Computed values

crystal; space group; system; method; height relative to the unrelaxed step edge [angstrom]; lateral distance from the unrelaxed step edge (positive towards the lower terrace) [angstrom]; d_min(Sn-Rh) [angstrom]
Rh; Fm-3m; Sn impurity on the (111) surface, Sn adatom attached to the close-packed B-type step (triangular microfacet) of unreconstructed vicinal (332), terrace width 12.3 Å, one Sn per 8.0 Å of step; DFT (PBEsol); 0.01; 2.28; 2.68